When one impact of a neutral 50 eV Ar atom on Mo(110), with half a layer of O in threefold hollows (2×1) (incident at 30° from the normal, on a line that passes 0.18 Å from Mo at the top and 1.82 Å from O 1.1 Å above the top, slab at 0 K, at the moment of the greatest force on the projectile) is calculated with r2SCAN+rVV10 on r2SCAN geometries (remark: not checked against measurements; one trajectory, not a mean), the potential energy (relative to the slab at rest and the projectile far away) is 36.00 eV.
When an O atom (bonded to 1 In and 2 Ga; 3.20 Å from the defect) at an O vacancy (charge +2; the missing O was bonded to 3 Ga; nearest metals Ga at 1.6 Å, Ga at 2.0 Å, Ga at 2.1 Å, In at 2.9 Å and Ga at 3.6 Å) in a-In-Ga-O (cation ratio In:Ga = 1:5) is calculated with r²SCAN (remark: not checked against measurements; a learned potential made the glass; without the cell's charged background, about 0.2 eV higher per unit of positive charge; with the core hole its sign may differ), the initial-state O 1s binding-energy shift (relative to its element's mean in the defect-free film) is -0.58 eV and the initial-state O 1s binding-energy shift (relative to the same atom without the defect) is -0.26 eV.
When the N–Mg complex (N_O–Mg_Sc) in cubic Sc2O3 (Ia-3, cubic) (in its lowest form at each charge) is calculated with r²SCAN (remark: the supercell may bias an open shell's anisotropy; not checked against measurements), the lowest principal value of the elastic dipole (positive if it expands the crystal) (charge +1, Fermi level at the valence band top) is -5.1 eV, the middle principal value of the elastic dipole (positive if it expands the crystal) (charge +1, Fermi level at the valence band top) is 4.0 eV and the highest principal value of the elastic dipole (positive if it expands the crystal) (charge +1, Fermi level at the valence band top) is 5.8 eV.
We ran CCSD(T)//ωB97X-D3(BJ) on the gas-phase ion-pair formation e⁻ + YEt2(NH2) → YEt(NH2)⁺ (rearranged) + C2H5⁻ + e⁻ (remark: not checked against measurements) and found that its thermochemical threshold energy at 0 K is 8.29 eV.